We ran transition-state theory on r²SCAN+rVV10 on the reaction O-SiH2(NEt2)* + H2O2 → O-SiH2(OOH)* + HNEt2 (co-reactant's ligand exchange; following O-H* + SiH2(NEt2)2 → O-SiH2(NEt2)* + HNEt2; the grafted Si is bonded to one O of the surface) on α-cristobalite SiO₂(101) at a hydroxyl coverage of 4.9 nm⁻² (one OH per silanol Si) (calculated in a cell of 1.63 square nanometers) (remark: this method missed its lab check on barriers; other bonds change too) and found that its log10 of the rate constant of crossing the barrier in s⁻¹ (from the adsorbed state, 400 °C) is 10.7.